Computed values

When NiRhSe2 [P-3m1] is calculated with r2SCAN, the shear elastic modulus is 30 GPa and the Young's modulus E is 84 GPa.

We ran r2SCAN on LuCo₂InO₆ [Pmc2₁, #26] and found that its shear elastic modulus is 108 GPa and its Young's modulus E is 279 GPa.